Calculated properties

Compound & Symmetry & Case & Method & Defect formation enthalpy ΔH$_{f}$ [eV] \\
\hline
Zr$_{8}$Ga$_{4}$CN$_{3}$ & P$\bar{3}$m1 & neutral Ga-on-Zr antisite (site 3 of 4), 48-atom cell, from the pure elements & GGA-PBEsol & 3.0 \\